DFT results

- the reaction C6H6* → cyclo[CCHCHCHCHCH]* + H* on Si-terminated C54-TiSi2(111) precovered with 18.4 Si per nm², 1.36 nm² cell: RPBE//rev-vdW-DF2 (remark: not checked against measurements; the surface itself rearranges; the layer rearranges into a lower form than its reference; an adsorbed state may be short-lived; the layer is metastable) reaction energy with each species adsorbed separately -1.34 eV
- H* + SiCH3* → Si* + CH4* on Co(0001): optB88-vdW//rev-vdW-DF2 (remark: not checked against measurements) reaction energy with each species adsorbed separately 0.67 eV
- clean (110) surface of molybdenum, reaction SiH2(NEt2)2 → C8H21N2Si* + H* (by C-H scission; SiH2(NEt2)2 = bis(diethylamino)silane), 1.12 nm² surface unit cell: RPBE//r2SCAN+rVV10 (remark: not checked against measurements) reaction energy with the products still adsorbed, referenced to the separated reactants -1.42 eV
- clean (110) surface of tungsten, reaction [C2H3O2]* + AlMe2(OiPr) → Me* + [C2H3O2]AlMe(OiPr)* (AlMe2(OiPr) = isopropoxodimethylaluminium) at a full inhibitor layer of acetic acid (bound by AcOH → C2H3O2* + ½ H2; 7.4 per nm²), 1.48 nm² surface unit cell: rev-vdW-DF2//r2SCAN+rVV10 (remark: not checked against measurements) reaction energy with the products still adsorbed, referenced to the separated reactants 0.61 eV
- Cl abstraction from CuCl* by Al(CH3CH(CH2)CH3)2* to produce Cu* and Al(CH3CH(CH2)CH3)2Cl* on the Al-terminated θ-CuAl2(001) slab: RPBE//rev-vdW-DF2 (remark: this method puts whole depositions too far uphill; the surface itself rearranges) reaction energy with each species adsorbed separately -0.07 eV
- reaction Ta((CH3)3CNH2)N* → TaN* + (CH3)3CNH2* on N-terminated ε-TaN(10-11): r2SCAN+rVV10//rev-vdW-DF2 (remark: this method puts whole depositions too far uphill) reaction energy with each species adsorbed separately -0.11 eV
- the reaction AlH(CH3)2Cl* + Ti(CH3)Cl2* → Al(CH3)2Cl* + TiH(CH3)Cl2* on Al-terminated Al3Ti(110): optB88-vdW//rev-vdW-DF2 (remark: this method puts whole depositions too far uphill; an adsorbate has partly split) reaction energy with each species adsorbed separately -0.24 eV
- the reaction CpH* → (Cp)* + H* on Ru(10-11): RPBE//rev-vdW-DF2 (remark: not checked against measurements) reaction energy with each species adsorbed separately -0.60 eV
- chlorine-covered silicon (001) 2×1 surface, reaction SiH2(g) + Cl* → SiH2Cl* (insertion in a surface bond) at a surface Si atom, surface cell area 2.36 nm²: r2SCAN+rVV10 (remark: not checked against measurements; a structure isn't fully relaxed) reaction energy with the separated reactants as the zero of energy, to the product -2.90 eV
- Nb(110) + 3.3 Cl nm⁻² (terrace), etch step *NbCl4 + *Cl → NbCl5(g) (the Nb is an adatom, and takes Cl from the terrace), surface unit cell of 1.23 nm²: rev-vdW-DF2//r2SCAN+rVV10 (remark: not checked against measurements) overall reaction energy to the desorbed products 6.50 eV
- reaction Ni(acac)2* → Ni(acac)* + acac* on Al/Ni-terminated NiAl(110), acac: acetylacetonate: optB88-vdW//rev-vdW-DF2 (remark: this method puts whole depositions too far uphill) reaction energy with each species adsorbed separately -0.64 eV
- transfer of one hydrogen atom from adsorbed CHC to the Mo/N-terminated β-Mo2N(001) surface to leave adsorbed C2: r2SCAN+rVV10//rev-vdW-DF2 (remark: not checked against measurements) reaction energy with each species adsorbed separately 0.04 eV
- a-SiO2 in the dried state (surface concentration of free OH: 1.4/nm²) with Si sites that are strained and exposed, reaction O-H* + Ru(tmm)(CO)3 → O-Ru(CO)3(tmm·H)* (Ru(tmm)(CO)3 = tricarbonyl(trimethylenemethane)ruthenium), 1.45 nm² surface unit cell: ωB97M-V//r2SCAN+rVV10 (remark: not checked against measurements; one patch of a glass that a learned potential made; the slab has a lower form) reaction energy with the products still adsorbed, referenced to the separated reactants -0.92 eV
- amorphous HfO2 with 6.7 OH per nm², reaction C2H3O2* + H2 → AcOH + H* at a full inhibitor layer of acetic acid (bound by AcOH + OH* → C2H3O2* + H2O; 6.7 per nm²), 1.19 nm² cell: HSE06-D3(BJ)//r2SCAN+rVV10 (remark: r2SCAN+rVV10 missed its lab check on layers' densities and losses; one patch of a glass that a learned potential made) reaction energy with the products still adsorbed, referenced to the separated reactants 1.60 eV, ΔEr for non-interacting reactants going to non-interacting products 2.25 eV, E_des of the gaseous product 0.66 eV
- CNH(ads) → CN(ads) + H(ads) on the Rh(111) surface: rev-vdW-DF2 (remark: not checked against measurements) reaction energy with each species adsorbed separately 0.21 eV
- CCHCHCCCHO(ads) → CCHCHCCCO(ads) + H(ads) on the Ir(211) surface: RPBE//rev-vdW-DF2 (remark: not checked against measurements) reaction energy with each species adsorbed separately -0.32 eV
- cyclo[CH(SiCl3)CHCHCHCH]* → (Cp)* + SiCl3* on RhSi(011) (Si termination, structure type MnP, b < a < c): rev-vdW-DF2 (remark: not checked against measurements) reaction energy with each species adsorbed separately -0.32 eV
- pristine TiN(100), reaction MoF6 → MoF5* + F* at a full inhibitor layer of acetylacetone (enol) (bound by Hacac → C5H7O2* + ½ H2; 3.4 per nm²), 1.78 nm² surface unit cell: r2SCAN+rVV10 (remark: not checked against measurements; a product has no bond to the surface, and might desorb; its electronic state is in doubt) reaction energy with the products still adsorbed, referenced to the separated reactants -2.69 eV
- GaF3(01-12) at its fivefold site, ligand transfer F* + TiCl4 → Cl* + TiFCl3, which hands Cl to a top Ga atom (originally bonded to 5 F), 2.01 nm² cell: ωB97M-V//r2SCAN+rVV10 (remark: not checked against measurements; the ligand ends on another atom) energy change of reaction, separated reactants to products after desorption -0.50 eV, desorption energy of the volatile product 0.51 eV
- otherwise clean Si0.5Ge0.5(001)-(2×1) strained to the Si lattice constant (−2.0%), reaction SiH2Cl* → SiHCl* + H* (decomposition of an adsorbed fragment; the group's H moves to a surface Si atom that is two bonds from its site, and its Si atom bonds to a surface Ge atom that is two bonds from its site) at the two atoms of one dimer (Si-SiH2Cl and Si-Cl), surface cell area 2.36 nm²: r2SCAN+rVV10 (remark: not checked against measurements; a state with two lone dangling bonds may have a lower, spin-polarized form; one random arrangement of the alloy) reaction energy (negative = exothermic) -0.39 eV
- the reaction TaCl5* + AlI2* → TaCl4* + AlClI2* on Al-terminated Al3Ta(110): optB88-vdW//rev-vdW-DF2 (remark: this method puts whole depositions too far uphill; the program warned about an electronic state) reaction energy with each species adsorbed separately -1.34 eV
- TiO2 (rutile, P4₂/mnm, clean (110) surface), etch step HBr(g) → Br (on 1 Ti) + H (on 1 O) (HBr splitting its H-Br bond, starting over Ti and O), surface unit cell of 1.15 nm²: RPBE//r2SCAN+rVV10 (remark: not checked against measurements; sensitive to the slab's thickness) reaction energy with the separated reactants as the zero of energy -0.74 eV
- dissociation of adsorbed SiHI2 into SiHI* and I* on Si-terminated TaSi2(10-12): optB88-vdW//rev-vdW-DF2 (remark: not checked against measurements; the surface itself rearranges) reaction energy with each species adsorbed separately -0.69 eV
- amorphous hydrogenated silicon carbonitride (a-SiCN:H) containing 39 at.% hydrogen (Si36N22C28H54 model), reaction Si-C + HF → Si-F + H-C of one molecule with one Si-C bond, typical-bond average, N = 3: r2SCAN+rVV10 (remark: this method missed its lab check on reaction energies; the glass is a bond-switching model) energy of the product minus that of the free molecule plus the empty glass -0.33 eV
- a-Al2O3 slab with 7.2 surface OH per nm², reaction O-H* + MoCl5 → O-MoCl4* + HCl at a full inhibitor layer of butanoic acid (bound by nPrCOOH + OH* → C4H7O2* + H2O; 4.5 per nm²), less one molecule per cell,, 1.11 nm² surface unit cell: r2SCAN+rVV10 (remark: not checked against measurements; a surface atom is drawn up, over an unknown barrier; one patch of a glass that a learned potential made; the reference layer relaxed to a lower form; the separated products may be too high; the slab has a lower form) ΔEr for non-interacting reactants going to non-interacting products -0.09 eV
- Al(Me-amd)(CH3)* → Al(Me-amd)* + CH3* on the Al/Co-terminated CoAl(110) surface, Me-amd: N,N'-dimethylacetamidinate: rev-vdW-DF2 (remark: this method puts whole depositions too far uphill) reaction energy with each species adsorbed separately -0.29 eV
- the reaction CH3C(CH3)C(CH3)CH3* → CH3C(CH2)C(CH3)CH3* + H* on Ru/Si-terminated CsCl-type RuSi(110): optB88-vdW//rev-vdW-DF2 (remark: not checked against measurements) reaction energy with each species adsorbed separately 0.23 eV
- the reaction H2O* → OH* + H* on Si-terminated tetragonal MoSi2(112): rev-vdW-DF2 (remark: not checked against measurements) reaction energy with each species adsorbed separately -1.42 eV
- pristine ZrN(100) surface, etch step HCl(g) → Cl (on 1 Zr) + H (on 1 N) (HCl splitting its H-Cl bond, starting over Zr and N), surface unit cell of 1.36 nm²: rev-vdW-DF2//r2SCAN+rVV10 (remark: not checked against measurements) reaction energy with the separated reactants as the zero of energy -1.68 eV
- reaction SiOCH(CH2N(CH3)2)(CH3)* → dmap* + Si* on Ni(111), dmap: 1-dimethylamino-2-propoxide: rev-vdW-DF2 (remark: not checked against measurements) reaction energy with each species adsorbed separately 0.44 eV
- breakup of surface-bound H2 into 2 adsorbed H on RuAl(100) terminated by Al: optB88-vdW//rev-vdW-DF2 (remark: not checked against measurements) reaction energy with each species adsorbed separately -0.44 eV
- the reaction PH3* → PH2* + H* on Al/Ir-terminated IrAl(110): optB88-vdW//rev-vdW-DF2 (remark: not checked against measurements) reaction energy with each species adsorbed separately -0.69 eV